DFT results

We ran rev-vdW-DF2//r2SCAN+rVV10 on the etch step (*O)3Si(OCH3) + HF(g) + HF(g) → (*O)3SiF + CH3OH(g) + HF(g) (HF replacing OCH3, with a second HF as the proton's relay) on α-cristobalite SiO2(101) with 4.9 OCH3 per nm² (1.63 nm² cell) (remark: not checked against measurements) and found that its pre-reaction coadsorption energy of the two molecules (negative values indicate binding) is -0.97 eV, its ΔE_rxn with reactants and products at infinite separation is -0.24 eV, its relative energy of the adsorbed product state (separated reactants = 0) is -1.32 eV and its energy change on desorption of both gaseous product molecules is 1.08 eV.